Calculated properties

Formula; Space group; Case; Method; Remark; Result; experiment
WSi2; Fddd, #70; temperature: 300; Boltzmann equation in PET-MAD, on a structure that the potential relaxed and DFT didn't; "without scattering by electrons; metallic, and in good metals electrons carry most of the heat; the lattice part leaves out scattering by electrons, so may be too high"; "average κ_L at room temperature (MLIP, BTE) 16.44 W/(m·K); directionally averaged lattice thermal conductivity κ_L of the isotopically pure crystal at room temperature from the phonon BTE with an ML potential 16.88 W/(m·K)"; WSi2 (tetragonal, I4/mmm): thermal conductivity 48 W/(m K)
AlNb3O6; P6322; temperature: 300; Boltzmann equation in PET-MAD, on a structure that the potential relaxed and DFT didn't; -; "average κ_L at room temperature (MLIP, BTE) 22.23 W/(m·K); BTE-calculated κ_latt in the direction of easiest heat flow at room temperature (ML interatomic potential) 27.05 W/(m·K); MLIP-BTE phonon thermal conductivity at room temperature, minimised over all directions 12.58 W/(m·K); κ_L anisotropy (max/min) at room temperature from the phonon BTE with an ML potential 2.15; directionally averaged lattice thermal conductivity κ_L of the isotopically pure crystal at room temperature from the phonon BTE with an ML potential 22.30 W/(m·K); average phonon broadening relative to mode frequency at room temperature from the BTE with a machine-learning force field 0.74 %"; -
VGaInO4F; C2/m, #12; temperature: 300; Boltzmann equation in PET-OMat, on a structure that the potential relaxed and DFT didn't; -; "average κ_L at room temperature (MLIP, BTE) 7.90 W/(m·K); BTE-calculated κ_latt in the direction of easiest heat flow at room temperature (ML interatomic potential) 15.72 W/(m·K); MLIP-BTE phonon thermal conductivity at room temperature, minimised over all directions 3.21 W/(m·K); κ_L anisotropy (max/min) at room temperature from the phonon BTE with an ML potential 4.90; directionally averaged lattice thermal conductivity κ_L of the isotopically pure crystal at room temperature from the phonon BTE with an ML potential 7.92 W/(m·K); average phonon broadening relative to mode frequency at room temperature from the BTE with a machine-learning force field 1.64 %"; -
LiTaSe2; R3m; temperature: 300; Boltzmann equation in PET-MAD, on a structure that the potential relaxed and DFT didn't; -; "average κ_L at room temperature (MLIP, BTE) 5.38 W/(m·K); BTE-calculated κ_latt in the direction of easiest heat flow at room temperature (ML interatomic potential) 6.99 W/(m·K); MLIP-BTE phonon thermal conductivity at room temperature, minimised over all directions 2.17 W/(m·K); κ_L anisotropy (max/min) at room temperature from the phonon BTE with an ML potential 3.22; directionally averaged lattice thermal conductivity κ_L of the isotopically pure crystal at room temperature from the phonon BTE with an ML potential 5.51 W/(m·K); average phonon broadening relative to mode frequency at room temperature from the BTE with a machine-learning force field 2.57 %"; -
Sc2O3; Pbcn, #60; temperature: 300; Boltzmann equation in PET-MAD, on a structure that the potential relaxed and DFT didn't; -; "average κ_L at room temperature (MLIP, BTE) 9.58 W/(m·K); BTE-calculated κ_latt in the direction of easiest heat flow at room temperature (ML interatomic potential) 10.25 W/(m·K); MLIP-BTE phonon thermal conductivity at room temperature, minimised over all directions 8.45 W/(m·K); κ_L anisotropy (max/min) at room temperature from the phonon BTE with an ML potential 1.21; directionally averaged lattice thermal conductivity κ_L of the isotopically pure crystal at room temperature from the phonon BTE with an ML potential 9.58 W/(m·K); average phonon broadening relative to mode frequency at room temperature from the BTE with a machine-learning force field 1.80 %"; Sc2O3 (cubic, Ia-3): thermal conductivity 18 W/(m K)
HfMo3O8; P3m1; temperature: 300; Boltzmann equation in PET-MAD, on a structure that the potential relaxed and DFT didn't; -; "average κ_L at room temperature (MLIP, BTE) 11.40 W/(m·K); BTE-calculated κ_latt in the direction of easiest heat flow at room temperature (ML interatomic potential) 12.07 W/(m·K); MLIP-BTE phonon thermal conductivity at room temperature, minimised over all directions 10.04 W/(m·K); κ_L anisotropy (max/min) at room temperature from the phonon BTE with an ML potential 1.20; directionally averaged lattice thermal conductivity κ_L of the isotopically pure crystal at room temperature from the phonon BTE with an ML potential 11.73 W/(m·K); average phonon broadening relative to mode frequency at room temperature from the BTE with a machine-learning force field 1.13 %"; -
BeMgTeS; R3m, #160; temperature: 300; Boltzmann equation in PET-MAD, on a structure that the potential relaxed and DFT didn't; -; "average κ_L at room temperature (MLIP, BTE) 26.65 W/(m·K); BTE-calculated κ_latt in the direction of easiest heat flow at room temperature (ML interatomic potential) 31.12 W/(m·K); MLIP-BTE phonon thermal conductivity at room temperature, minimised over all directions 17.72 W/(m·K); κ_L anisotropy (max/min) at room temperature from the phonon BTE with an ML potential 1.76; directionally averaged lattice thermal conductivity κ_L of the isotopically pure crystal at room temperature from the phonon BTE with an ML potential 29.14 W/(m·K); average phonon broadening relative to mode frequency at room temperature from the BTE with a machine-learning force field 0.61 %"; -
K2CsAsTe3; P213, #198; temperature: 300; Boltzmann equation in PET-MAD, on a structure that the potential relaxed and DFT didn't; -; "average κ_L at room temperature (MLIP, BTE) 0.26 W/(m·K); BTE-calculated κ_latt in the direction of easiest heat flow at room temperature (ML interatomic potential) 0.26 W/(m·K); MLIP-BTE phonon thermal conductivity at room temperature, minimised over all directions 0.26 W/(m·K); κ_L anisotropy (max/min) at room temperature from the phonon BTE with an ML potential 1.00; directionally averaged lattice thermal conductivity κ_L of the isotopically pure crystal at room temperature from the phonon BTE with an ML potential 0.26 W/(m·K); average phonon broadening relative to mode frequency at room temperature from the BTE with a machine-learning force field 4.80 %"; -
ZnGeN2; Pna21, #33; temperature: 300; Boltzmann equation in PET-MAD, on a structure that the potential relaxed and DFT didn't; -; "average κ_L at room temperature (MLIP, BTE) 66.86 W/(m·K); BTE-calculated κ_latt in the direction of easiest heat flow at room temperature (ML interatomic potential) 70.65 W/(m·K); MLIP-BTE phonon thermal conductivity at room temperature, minimised over all directions 63.39 W/(m·K); κ_L anisotropy (max/min) at room temperature from the phonon BTE with an ML potential 1.11; directionally averaged lattice thermal conductivity κ_L of the isotopically pure crystal at room temperature from the phonon BTE with an ML potential 72.96 W/(m·K); average phonon broadening relative to mode frequency at room temperature from the BTE with a machine-learning force field 0.70 %"; -
TaZn2N3; Cmc21, #36; temperature: 300; Boltzmann equation in PET-MAD, on a structure that the potential relaxed and DFT didn't; -; "average κ_L at room temperature (MLIP, BTE) 27.75 W/(m·K); BTE-calculated κ_latt in the direction of easiest heat flow at room temperature (ML interatomic potential) 30.18 W/(m·K); MLIP-BTE phonon thermal conductivity at room temperature, minimised over all directions 25.06 W/(m·K); κ_L anisotropy (max/min) at room temperature from the phonon BTE with an ML potential 1.20; directionally averaged lattice thermal conductivity κ_L of the isotopically pure crystal at room temperature from the phonon BTE with an ML potential 29.31 W/(m·K); average phonon broadening relative to mode frequency at room temperature from the BTE with a machine-learning force field 0.74 %"; -
RbGeSbO5; Pna21; temperature: 300; Boltzmann equation in PET-MAD, on a structure that the potential relaxed and DFT didn't; -; "average κ_L at room temperature (MLIP, BTE) 1.66 W/(m·K); directionally averaged lattice thermal conductivity κ_L of the isotopically pure crystal at room temperature from the phonon BTE with an ML potential 1.67 W/(m·K); average phonon broadening relative to mode frequency at room temperature from the BTE with a machine-learning force field 1.80 %; off-diagonal fraction κ_OD/κ_L at room temperature (phonon Boltzmann transport, MLFF) 29.00 %; 4ph share of the total scattering rate of heat-carrying phonons at room temperature (phonon BTE with an ML potential) 8.0 %; phonon mean free path at which the normalized cumulative κ_L reaches 0.5 (BTE with an MLFF, T = 300 K) 25.0 nm"; -
Mo2NbLa2TlO12; C2/c, #15; temperature: 300; Boltzmann equation in PET-MAD, on a structure that the potential relaxed and DFT didn't; -; "average κ_L at room temperature (MLIP, BTE) 1.47 W/(m·K); BTE-calculated κ_latt in the direction of easiest heat flow at room temperature (ML interatomic potential) 1.72 W/(m·K); MLIP-BTE phonon thermal conductivity at room temperature, minimised over all directions 1.33 W/(m·K); κ_L anisotropy (max/min) at room temperature from the phonon BTE with an ML potential 1.29; directionally averaged lattice thermal conductivity κ_L of the isotopically pure crystal at room temperature from the phonon BTE with an ML potential 1.48 W/(m·K); average phonon broadening relative to mode frequency at room temperature from the BTE with a machine-learning force field 2.95 %"; -
Mg2SeS; P-4m2, #115; temperature: 300; Boltzmann equation in PET-MAD, on a structure that the potential relaxed and DFT didn't; -; "average κ_L at room temperature (MLIP, BTE) 21.74 W/(m·K); BTE-calculated κ_latt in the direction of easiest heat flow at room temperature (ML interatomic potential) 23.48 W/(m·K); MLIP-BTE phonon thermal conductivity at room temperature, minimised over all directions 18.27 W/(m·K); κ_L anisotropy (max/min) at room temperature from the phonon BTE with an ML potential 1.28; directionally averaged lattice thermal conductivity κ_L of the isotopically pure crystal at room temperature from the phonon BTE with an ML potential 23.41 W/(m·K); average phonon broadening relative to mode frequency at room temperature from the BTE with a machine-learning force field 0.66 %"; -
RbGe16Si3As3; R3m, #160; temperature: 300; Boltzmann equation in PET-MAD, on a structure that the potential relaxed and DFT didn't; -; "average κ_L at room temperature (MLIP, BTE) 6.92 W/(m·K); BTE-calculated κ_latt in the direction of easiest heat flow at room temperature (ML interatomic potential) 7.27 W/(m·K); MLIP-BTE phonon thermal conductivity at room temperature, minimised over all directions 6.74 W/(m·K); κ_L anisotropy (max/min) at room temperature from the phonon BTE with an ML potential 1.08; directionally averaged lattice thermal conductivity κ_L of the isotopically pure crystal at room temperature from the phonon BTE with an ML potential 7.07 W/(m·K); average phonon broadening relative to mode frequency at room temperature from the BTE with a machine-learning force field 0.66 %"; -
NaCuO2; Amm2; temperature: 300; Boltzmann equation in PET-MAD, on a structure that the potential relaxed and DFT didn't; -; "average κ_L at room temperature (MLIP, BTE) 13.13 W/(m·K); BTE-calculated κ_latt in the direction of easiest heat flow at room temperature (ML interatomic potential) 29.54 W/(m·K); MLIP-BTE phonon thermal conductivity at room temperature, minimised over all directions 3.87 W/(m·K); κ_L anisotropy (max/min) at room temperature from the phonon BTE with an ML potential 7.64; directionally averaged lattice thermal conductivity κ_L of the isotopically pure crystal at room temperature from the phonon BTE with an ML potential 13.23 W/(m·K); average phonon broadening relative to mode frequency at room temperature from the BTE with a machine-learning force field 2.45 %"; -
Pd4CuO5; P42/m, #84; temperature: 300; Boltzmann equation in PET-MAD, on a structure that the potential relaxed and DFT didn't; -; "average κ_L at room temperature (MLIP, BTE) 33.15 W/(m·K); BTE-calculated κ_latt in the direction of easiest heat flow at room temperature (ML interatomic potential) 34.22 W/(m·K); MLIP-BTE phonon thermal conductivity at room temperature, minimised over all directions 32.61 W/(m·K); κ_L anisotropy (max/min) at room temperature from the phonon BTE with an ML potential 1.05; directionally averaged lattice thermal conductivity κ_L of the isotopically pure crystal at room temperature from the phonon BTE with an ML potential 35.13 W/(m·K); average phonon broadening relative to mode frequency at room temperature from the BTE with a machine-learning force field 0.63 %"; -
Cu3RbO2; P-3m1, #164; temperature: 300; Boltzmann equation in PET-MAD, on a structure that the potential relaxed and DFT didn't; -; "average κ_L at room temperature (MLIP, BTE) 1.15 W/(m·K); BTE-calculated κ_latt in the direction of easiest heat flow at room temperature (ML interatomic potential) 1.45 W/(m·K); MLIP-BTE phonon thermal conductivity at room temperature, minimised over all directions 0.54 W/(m·K); κ_L anisotropy (max/min) at room temperature from the phonon BTE with an ML potential 2.66; directionally averaged lattice thermal conductivity κ_L of the isotopically pure crystal at room temperature from the phonon BTE with an ML potential 1.16 W/(m·K); average phonon broadening relative to mode frequency at room temperature from the BTE with a machine-learning force field 7.14 %"; -
TaAlSrBaO6; F-43m, #216; temperature: 300; Boltzmann equation in PET-MAD, on a structure that the potential relaxed and DFT didn't; -; "average κ_L at room temperature (MLIP, BTE) 7.85 W/(m·K); BTE-calculated κ_latt in the direction of easiest heat flow at room temperature (ML interatomic potential) 7.85 W/(m·K); MLIP-BTE phonon thermal conductivity at room temperature, minimised over all directions 7.85 W/(m·K); κ_L anisotropy (max/min) at room temperature from the phonon BTE with an ML potential 1.00; directionally averaged lattice thermal conductivity κ_L of the isotopically pure crystal at room temperature from the phonon BTE with an ML potential 7.88 W/(m·K); average phonon broadening relative to mode frequency at room temperature from the BTE with a machine-learning force field 1.56 %"; -
cubic Gd2O3; -; temperature: 300; Boltzmann equation in PET-OMat, on a structure that the potential relaxed and DFT didn't; without scattering by spins; "average κ_L at room temperature (MLIP, BTE) 8.48 W/(m·K); BTE-calculated κ_latt in the direction of easiest heat flow at room temperature (ML interatomic potential) 8.48 W/(m·K); MLIP-BTE phonon thermal conductivity at room temperature, minimised over all directions 8.48 W/(m·K); κ_L anisotropy (max/min) at room temperature from the phonon BTE with an ML potential 1.00; directionally averaged lattice thermal conductivity κ_L of the isotopically pure crystal at room temperature from the phonon BTE with an ML potential 8.53 W/(m·K); lattice thermal conductivity along the a axis at room temperature from the Boltzmann transport equation with a machine learning interatomic potential 8.48 W/(m·K)"; thermal conductivity 0.1 W/(cm K)
ZnAl2GeSb4; I-4; temperature: 300; Boltzmann equation in PET-MAD, on a structure that the potential relaxed and DFT didn't; -; "average κ_L at room temperature (MLIP, BTE) 32.56 W/(m·K); BTE-calculated κ_latt in the direction of easiest heat flow at room temperature (ML interatomic potential) 33.34 W/(m·K); MLIP-BTE phonon thermal conductivity at room temperature, minimised over all directions 31.00 W/(m·K); κ_L anisotropy (max/min) at room temperature from the phonon BTE with an ML potential 1.08; directionally averaged lattice thermal conductivity κ_L of the isotopically pure crystal at room temperature from the phonon BTE with an ML potential 33.39 W/(m·K); average phonon broadening relative to mode frequency at room temperature from the BTE with a machine-learning force field 0.58 %"; -
PdSeS; P21/c, #14; temperature: 300; Boltzmann equation in PET-MAD, on a structure that the potential relaxed and DFT didn't; -; "average κ_L at room temperature (MLIP, BTE) 11.14 W/(m·K); BTE-calculated κ_latt in the direction of easiest heat flow at room temperature (ML interatomic potential) 18.68 W/(m·K); MLIP-BTE phonon thermal conductivity at room temperature, minimised over all directions 0.68 W/(m·K); κ_L anisotropy (max/min) at room temperature from the phonon BTE with an ML potential 27.63; directionally averaged lattice thermal conductivity κ_L of the isotopically pure crystal at room temperature from the phonon BTE with an ML potential 11.54 W/(m·K); average phonon broadening relative to mode frequency at room temperature from the BTE with a machine-learning force field 0.87 %"; -
NiMo3Si6P12; P31m, #157; temperature: 300; Boltzmann equation in PET-MAD, on a structure that the potential relaxed and DFT didn't; -; "average κ_L at room temperature (MLIP, BTE) 5.10 W/(m·K); BTE-calculated κ_latt in the direction of easiest heat flow at room temperature (ML interatomic potential) 7.03 W/(m·K); MLIP-BTE phonon thermal conductivity at room temperature, minimised over all directions 1.23 W/(m·K); κ_L anisotropy (max/min) at room temperature from the phonon BTE with an ML potential 5.74; directionally averaged lattice thermal conductivity κ_L of the isotopically pure crystal at room temperature from the phonon BTE with an ML potential 5.20 W/(m·K); average phonon broadening relative to mode frequency at room temperature from the BTE with a machine-learning force field 1.04 %"; -
CuYO2; R-3m, #166; temperature: 300; Boltzmann equation in PET-MAD, on a structure that the potential relaxed and DFT didn't; -; "average κ_L at room temperature (MLIP, BTE) 21.73 W/(m·K); BTE-calculated κ_latt in the direction of easiest heat flow at room temperature (ML interatomic potential) 25.82 W/(m·K); MLIP-BTE phonon thermal conductivity at room temperature, minimised over all directions 19.69 W/(m·K); κ_L anisotropy (max/min) at room temperature from the phonon BTE with an ML potential 1.31; directionally averaged lattice thermal conductivity κ_L of the isotopically pure crystal at room temperature from the phonon BTE with an ML potential 21.94 W/(m·K); average phonon broadening relative to mode frequency at room temperature from the BTE with a machine-learning force field 1.64 %"; -
KNaLiP9; P1; temperature: 300; Boltzmann equation in PET-MAD, on a structure that the potential relaxed and DFT didn't; -; "average κ_L at room temperature (MLIP, BTE) 0.30 W/(m·K); BTE-calculated κ_latt in the direction of easiest heat flow at room temperature (ML interatomic potential) 0.34 W/(m·K); MLIP-BTE phonon thermal conductivity at room temperature, minimised over all directions 0.25 W/(m·K); κ_L anisotropy (max/min) at room temperature from the phonon BTE with an ML potential 1.38; directionally averaged lattice thermal conductivity κ_L of the isotopically pure crystal at room temperature from the phonon BTE with an ML potential 0.30 W/(m·K); average phonon broadening relative to mode frequency at room temperature from the BTE with a machine-learning force field 7.79 %"; -
WLu6O12; R-3, #148; temperature: 300; Boltzmann equation in PET-MAD, on a structure that the potential relaxed and DFT didn't; -; "average κ_L at room temperature (MLIP, BTE) 3.94 W/(m·K); BTE-calculated κ_latt in the direction of easiest heat flow at room temperature (ML interatomic potential) 5.08 W/(m·K); MLIP-BTE phonon thermal conductivity at room temperature, minimised over all directions 3.38 W/(m·K); κ_L anisotropy (max/min) at room temperature from the phonon BTE with an ML potential 1.50; directionally averaged lattice thermal conductivity κ_L of the isotopically pure crystal at room temperature from the phonon BTE with an ML potential 3.94 W/(m·K); average phonon broadening relative to mode frequency at room temperature from the BTE with a machine-learning force field 2.40 %"; -
RuTe2; Pa-3, #205; temperature: 300; Boltzmann equation in PET-MAD, on a structure that the potential relaxed and DFT didn't; -; "average κ_L at room temperature (MLIP, BTE) 13.65 W/(m·K); BTE-calculated κ_latt in the direction of easiest heat flow at room temperature (ML interatomic potential) 13.65 W/(m·K); MLIP-BTE phonon thermal conductivity at room temperature, minimised over all directions 13.65 W/(m·K); κ_L anisotropy (max/min) at room temperature from the phonon BTE with an ML potential 1.00; directionally averaged lattice thermal conductivity κ_L of the isotopically pure crystal at room temperature from the phonon BTE with an ML potential 15.02 W/(m·K); average phonon broadening relative to mode frequency at room temperature from the BTE with a machine-learning force field 0.31 %"; -
SnBaCs2Te4; P21/c, #14; temperature: 300; Boltzmann equation in PET-MAD, on a structure that the potential relaxed and DFT didn't; -; "average κ_L at room temperature (MLIP, BTE) 0.27 W/(m·K); BTE-calculated κ_latt in the direction of easiest heat flow at room temperature (ML interatomic potential) 0.28 W/(m·K); MLIP-BTE phonon thermal conductivity at room temperature, minimised over all directions 0.26 W/(m·K); κ_L anisotropy (max/min) at room temperature from the phonon BTE with an ML potential 1.06; directionally averaged lattice thermal conductivity κ_L of the isotopically pure crystal at room temperature from the phonon BTE with an ML potential 0.27 W/(m·K); average phonon broadening relative to mode frequency at room temperature from the BTE with a machine-learning force field 4.03 %"; -
Ga3In4N7; P31, #144; temperature: 300; Boltzmann equation in PET-MAD, on a structure that the potential relaxed and DFT didn't; -; "average κ_L at room temperature (MLIP, BTE) 30.24 W/(m·K); BTE-calculated κ_latt in the direction of easiest heat flow at room temperature (ML interatomic potential) 36.80 W/(m·K); MLIP-BTE phonon thermal conductivity at room temperature, minimised over all directions 26.95 W/(m·K); κ_L anisotropy (max/min) at room temperature from the phonon BTE with an ML potential 1.37; directionally averaged lattice thermal conductivity κ_L of the isotopically pure crystal at room temperature from the phonon BTE with an ML potential 30.70 W/(m·K); average phonon broadening relative to mode frequency at room temperature from the BTE with a machine-learning force field 0.29 %"; -
SnMgO3; R-3, #148; temperature: 300; Boltzmann equation in PET-MAD, on a structure that the potential relaxed and DFT didn't; -; "average κ_L at room temperature (MLIP, BTE) 13.94 W/(m·K); BTE-calculated κ_latt in the direction of easiest heat flow at room temperature (ML interatomic potential) 14.16 W/(m·K); MLIP-BTE phonon thermal conductivity at room temperature, minimised over all directions 13.50 W/(m·K); κ_L anisotropy (max/min) at room temperature from the phonon BTE with an ML potential 1.05; directionally averaged lattice thermal conductivity κ_L of the isotopically pure crystal at room temperature from the phonon BTE with an ML potential 14.28 W/(m·K); average phonon broadening relative to mode frequency at room temperature from the BTE with a machine-learning force field 1.24 %"; SnMgO3 (phase not stated): thermal conductivity 0.0761 W/(cm K) (317.3 K, bulk density 5.18 g/cm3, water absorption 0.26%)
ZnB26C4; C2/m, #12; temperature: 300; Boltzmann equation in PET-MAD, on a structure that the potential relaxed and DFT didn't; -; "average κ_L at room temperature (MLIP, BTE) 31.47 W/(m·K); BTE-calculated κ_latt in the direction of easiest heat flow at room temperature (ML interatomic potential) 41.06 W/(m·K); MLIP-BTE phonon thermal conductivity at room temperature, minimised over all directions 21.27 W/(m·K); κ_L anisotropy (max/min) at room temperature from the phonon BTE with an ML potential 1.93; directionally averaged lattice thermal conductivity κ_L of the isotopically pure crystal at room temperature from the phonon BTE with an ML potential 35.41 W/(m·K); average phonon broadening relative to mode frequency at room temperature from the BTE with a machine-learning force field 0.47 %"; -
AlBeRbAsP; Imm2, #44; temperature: 300; Boltzmann equation in PET-MAD, on a structure that the potential relaxed and DFT didn't; -; "average κ_L at room temperature (MLIP, BTE) 3.45 W/(m·K); BTE-calculated κ_latt in the direction of easiest heat flow at room temperature (ML interatomic potential) 4.75 W/(m·K); MLIP-BTE phonon thermal conductivity at room temperature, minimised over all directions 1.52 W/(m·K); κ_L anisotropy (max/min) at room temperature from the phonon BTE with an ML potential 3.13; directionally averaged lattice thermal conductivity κ_L of the isotopically pure crystal at room temperature from the phonon BTE with an ML potential 3.46 W/(m·K); average phonon broadening relative to mode frequency at room temperature from the BTE with a machine-learning force field 2.49 %"; -
BAsO4; I-4, #82; temperature: 300; Boltzmann equation in PET-MAD, on a structure that the potential relaxed and DFT didn't; -; "average κ_L at room temperature (MLIP, BTE) 39.90 W/(m·K); BTE-calculated κ_latt in the direction of easiest heat flow at room temperature (ML interatomic potential) 42.98 W/(m·K); MLIP-BTE phonon thermal conductivity at room temperature, minimised over all directions 33.74 W/(m·K); κ_L anisotropy (max/min) at room temperature from the phonon BTE with an ML potential 1.27; directionally averaged lattice thermal conductivity κ_L of the isotopically pure crystal at room temperature from the phonon BTE with an ML potential 40.01 W/(m·K); average phonon broadening relative to mode frequency at room temperature from the BTE with a machine-learning force field 0.69 %"; -